Within PBEsol+D3, the barium copper oxide BaCu2O4 (space group #88) is found to have a computed largest eigenvalue gap in the neighborhood of the Fermi level of 0.628 eV and a computed HOMO-LUMO gap of 0.628 eV.
Within DFT-r2SCAN, Al3AsSb2 (space group I-4m2) is found to have a computed largest eigenvalue gap in the neighborhood of the Fermi level of 1.331 eV and a computed HOMO-LUMO gap of 1.331 eV.
A neutral N vacancy (next to 4 Al and 2 Sc) in Sc2InAl2N5 (space group Imm2) (50-atom cell) was studied in DFT-r2SCAN, where its computed largest eigenvalue gap in the neighborhood of the Fermi level equals 0.887 eV and its computed HOMO-LUMO gap equals 0.000 eV.
Within PBEsol0, a neutral scandium vacancy defect (site 2 of 2) in scandium aluminum nitride ScAl2N3 (space group #156) (periodic cell with 48 atoms) (remark: doubtful) is found to have a computed largest eigenvalue gap in the neighborhood of the Fermi level of 1.315 eV and a net μ_spin per cell of 3 Bohr magnetons.
Within DFT-HSE06, a calcium-for-sodium substitution (site 2 of 3) in sodium palladium oxide Na2PdO3 (space group #12) (1 of 12 replaced) (remark: doubtful: a missing or small moment may come from starting with too little spin, or none) is found to have a computed largest eigenvalue gap in the neighborhood of the Fermi level of 2.433 eV and a computed HOMO-LUMO gap of 0.000 eV.
Within PBE0-1/3, a mercury-for-cadmium substitution in Ca2CdBi2 intermetallic (space group #36) (1 of 6 replaced) is found to have a computed largest eigenvalue gap in the neighborhood of the Fermi level of 1.280 eV and a computed HOMO-LUMO gap of 1.280 eV.
Within MN15, Mg4Al8Ti4SO23 (space group #1) is found to have a computed largest eigenvalue gap in the neighborhood of the Fermi level of 5.736 eV and a computed HOMO-LUMO gap of 5.736 eV.
Within DD-RSH-CAM, a boron-for-carbon substitution in LiCO2 (space group #14) (1 of 8 replaced) (remark: doubtful) is found to have a computed largest eigenvalue gap in the neighborhood of the Fermi level of 5.675 eV.